According to vdW-DF2, Mg4ZnCdS6 (C2/m) has an enthalpy of formation of -1.30 eV atom⁻¹.

At the DFT-r2SCAN level, ordered Sr0.5Ca0.5Ag2S2 (#12) shows an enthalpy of formation of -1.06 eV atom⁻¹.

According to optPBE-vdW, Ga6 La1 Pd1 (#123) has an enthalpy of formation of -0.51 eV atom⁻¹.

At the DFT-HSE06 level, InGaAs2 (P3m1) (remark: doubtful: it includes the strain energy of another functional's geometry) shows an enthalpy of formation of -0.38 eV atom⁻¹.

According to RPA@r2SCAN, Cs2 H4 Sr1 (#139) has an enthalpy of formation of -0.42 eV atom⁻¹.

At the r2SCAN+SOC level, Au2 S2 Si1 Te2 Zn1 (#5) shows an enthalpy of formation of -0.27 eV atom⁻¹.

According to RPA@r2SCAN, CaNiRuSi2 (I-4m2) has an enthalpy of formation of -0.61 eV atom⁻¹.

According to DFT-PBEsol, ordered Ga0.75Al0.25Sb0.75As0.25 (#8) has an enthalpy of formation of -0.16 eV atom⁻¹.

At the PET-MAD-S 1.6 (machine-learned potential) level, MgTaCu2 (Pmmm) shows an enthalpy of formation of 0.05 eV atom⁻¹.

According to r2SCAN+D4, Lu1 N1 O1 Zn1 (#51) has an enthalpy of formation of -1.90 eV atom⁻¹.

According to DFT (LDA), MnFeB2 (Amm2) has an enthalpy of formation of -0.51 eV atom⁻¹.

At the DFT-PBEsol level, Heusler YCu2In shows an enthalpy of formation of -0.35 eV atom⁻¹.

According to r2SCAN-L, ordered SnS0.5Se0.5Te (#156) (remark: doubtful: it includes the strain energy of another functional's geometry) has an enthalpy of formation of -0.23 eV atom⁻¹.

At the DFT-PBEsol level, In1 Ir1 Li1 Nb1 (#216) shows an enthalpy of formation of -0.44 eV atom⁻¹.

According to DFT-r2SCAN, Cd2 Pb1 S2 Se1 (#8) has an enthalpy of formation of -0.67 eV atom⁻¹.

According to DFT-r2SCAN, ordered PdAl0.5In1.5 (#224) has an enthalpy of formation of -0.46 eV atom⁻¹.